Computed values

LiMg<sub>6</sub>Zn<sub>2</sub>ScO<sub>10</sub> in No. 12, temperature: 300 by self-consistent phonons (a learned potential corrected by r2SCAN, on DFT's structure as the potential relaxed it when warm) -> lowest static frequency in the superlattice at 300 K by SCPH in a potential corrected to r2SCAN 87 cm⁻¹, static frequency of the softest mode that doubles the cell at 300 K by SCPH in a potential corrected to r2SCAN 87 cm⁻¹, static frequency of the lowest optical mode at Γ at 300 K by SCPH in a potential corrected to r2SCAN 131 cm⁻¹, anharmonicity σ, with zero-point motion, at 300 K by SCPH in a potential corrected to r2SCAN 0.21, volume at 300 K by SCPH in a potential corrected to r2SCAN 9.65 Å³ per atom, vibrational free energy at 300 K by SCPH in a potential corrected to r2SCAN 49.0 meV per atom